First-principles data

Calculations on HfMoO₄(TeO₃) (space group R3, no. 146) with r²SCAN+D4 yield a crystal density of 4.64 g/cm^3 and a signed distance to the hull of all other phases (positive above) of 44 meV atom⁻¹.
Calculations on CaTb₃MgSi₃ (space group P3̄1m, no. 162) with r2SCAN meta-GGA yield a crystal density of 5.39 g/cm^3, a signed distance to the hull of all other phases (positive above) of 118 meV atom⁻¹ and a density of states at the Fermi level of 0.19 per eV per atom.
With r2SCAN meta-GGA, we obtain for La₂MgAl₂ (space group P4/mbm, no. 127) a crystal density of 4.18 g/cm^3, a signed distance to the hull of all other phases (positive above) of 80 meV atom⁻¹ and a cohesive energy of 3.67 eV/atom.
With r2SCAN meta-GGA, we obtain for PdBeAs (space group F-43m) a crystal density of 6.87 g/cm^3, a cohesive energy of 3.75 eV/atom and a density of states at the Fermi level of 0.39 per eV per atom.